Ta–O bond cleavage in TaO(OH)2-OTaO(OH)2 (a cluster model of Ta2O5) by H2O2 in aqueous solution with the reagent's O–O bond left intact, explicit solvation by 3 further H2O, 1 mol dm⁻³ etchant, mechanism in which the metal first coordinates the new ligand
functional: LC-ωPBE-D3(BJ)/SMD//B3LYP-D4
remark: this method missed its lab check; in ωB97M-V/SMD it lies below a neighboring minimum, so is no barrier from that side; includes the metal's uptake of water; the metal may hold too few waters; forms with a further bridge, which can be much lower, were left out
relative Gibbs energy of TS2 (hydrogen transfer, 25 °C, separated reactants as zero): -60.4 kJ/mol

the aqueous cleavage of the Si-Si bond of SiH2(SiH3)-SiH3 (a cluster model of silicon) by OH⁻ with N(CH3)4⁺, 3 further explicit waters, etchant at 1 mol/L, its parts already together, associative path
functional: ωB97M-V/C-PCM//B3LYP-D4
remark: this method missed its lab check; no saddle was found, so a constrained structure stands in for it
Gibbs free energy of TS2 (Si–Si bond cleavage) relative to the separated reactants at 25 °C: 38.1 kJ/mol

Hf–O bond cleavage in Hf(OH)2F-OHf(OH)3 (a cluster model of HfO2) by H2O2 in aqueous solution with the reagent's O–O bond left intact, explicit solvation by 3 further H2O, 1 mol dm⁻³ etchant, mechanism in which the metal first coordinates the new ligand
functional: r2SCAN-D4/SMD//B3LYP-D4
remark: this method missed its lab check; in ωB97M-V/SMD it lies below a neighboring minimum, so is no barrier from that side; includes the metal's uptake of water; the metal may hold too few waters; forms with a further bridge, which can be much lower, were left out
relative Gibbs energy of TS2 (hydrogen transfer, 25 °C, separated reactants as zero): -86.8 kJ/mol
Gibbs energy of the fourth transition state relative to the separated reactants (Hf-O forms and H transfer, 25 °C): -78.9 kJ/mol

the aqueous cleavage of the Si-H bond of SiH(GeH3)F-H (a cluster model of SiGe) by OH⁻, 3 further explicit waters, etchant at 1 mol/L, associative path
functional: DLPNO-CCSD(T)/CBS//B3LYP-D4 plus ωB97M-V/SMD solvation
remark: this method missed its lab check; no saddle was found, so a constrained structure stands in for it
ΔG of TS2 vs. separated reactants (Si–H cleavage, 25 °C): 39.3 kJ/mol